Q: What does mBEEF give for Pd$_{3}$Fe$_{4}$ (I4/mmm, tetragonal)?
A: The magnetic moment per atom is 1.88 μ_B/atom.

Q: What does DFT (LDA) give for Sn$_{2}$CdPbSeS$_{3}$ (Cm, monoclinic)?
A: The electron effective mass is 0.20 m_e.